When the reaction RhCp(CO)2* → Rh(CO)2* + (Cp)* on Si-terminated MnP-type RhSi(011) (axes b < a < c) is calculated with rev-vdW-DF2 (remark: the saddle is mainly another motion than the bond's breaking), the Rh-C distance in the transition state (breaking bond) is 2.15 Å, the magnitude of the transition state's imaginary frequency (rigid slab) is 53 cm-1, the net Bader charge on the adsorbate in the transition state is -1.17 e and the zero-point correction to the forward barrier is -0.04 eV.